Simulation summary

Within r2SCAN on HSE06 geometries, a Nb_i center in c-Si (charge +1, spin 1, about C3v symmetry, nucleus: Si with 4 Si at 2.33 to 2.36 Å, 4.82 Å from the atom with the most spin, mean of 3 alike) (remark: sensitive to the k-mesh) is found to have a local spin population from Voronoi analysis of 0.027 electrons. An O_i center in 4H-SiC (4H polytype, charge -1, spin 1/2, about Cs symmetry, nucleus: C with 4 Si at 1.89 to 1.90 Å, 3.52 Å from the atom with the most spin, mean of 2 alike) was studied in r2SCAN on HSE06 geometries (remark: this charge is never the stable one; probably depends on the cell's size), where its local spin population from Voronoi analysis equals 0.008 electrons. A La_Hf center in monoclinic HfO2 (charge 0, spin 1/2, about C1 symmetry, nucleus: Hf with 7 O at 2.02 to 2.46 Å, 2.04 Å from the atom with the most spin) was studied in DFT-HSE06, where its local spin population from Voronoi analysis equals -0.014 electrons, its s contribution to the site's PAW-sphere spin magnetisation equals -0.001 electrons, its p contribution to the site's PAW-sphere spin magnetisation equals -0.001 electrons and its d-orbital spin population in the atom's PAW sphere equals -0.014 electrons.